compound & space group & system & functional & calculated electronic band gap [eV] \\
\hline
SnPbSSe & Pm & - & B3PW91 & 1.55 \\
ordered KAuI$_{1.5}$Br$_{1.5}$ & Fmm2 & with the lattice vectors of K$_2$Au$_2$I$_3$Cl$_3$ & hybrid DFT (HSE06) & 0.66 \\
CdHgBr2I2 & P-4m2 & +1.5% biaxial strain in the (001) plane & PBEsol+D3(BJ) & 1.17 \\
PbSiP2 & P3m1 & -1% biaxial strain in the (0001) plane & DFT (LDA) & 0.00 \\